Calculated properties

[r2SCAN] CaMgAu2(10-10) surface (#166), 9.4 Å thick: WF = 3.26 eV
[r2SCAN] LaCoNiP2, film, in (100) orientation,, thickness ≈ 8 Å, Gd substituted for the outermost La: WF = 4.18 eV
[r2SCAN+rVV10] RuB(110) surface (#109), 7.0 Å thick: WF = 4.32 eV
[PBEsol] Mg3ZnAl(100) surface (#12), 10.4 Å thick: WF = 3.44 eV
[r2SCAN] AuCu(100) surface (#141), 11.3 Å thick: WF = 4.63 eV
[r2SCAN] SrIn5 (P6/mmm), (10-10) surface, 9.0 Å film: WF = 3.86 eV
[rev-vdW-DF2] Nb2Ir2In(101) surface (#127), 9.6 Å thick: WF = 4.25 eV
[r2SCAN] YPtZnAl2(100) surface (#107), 6.1 Å thick: WF = 4.07 eV
[r2SCAN] ScIrO4 (P21/c), (001) surface, 10.5 Å film: WF = 5.67 eV
[PBEsol] LiTaO2(11-20) surface (#194), 4.3 Å thick: WF = 3.19 eV
[r2SCAN] Co2AgCu2Al5(010) surface (#8), 4.0 Å thick: WF = 4.43 eV
[r2SCAN] RhNiCu2(100) surface (#119), 5.5 Å thick (remark: doubtful): WF = 4.81 eV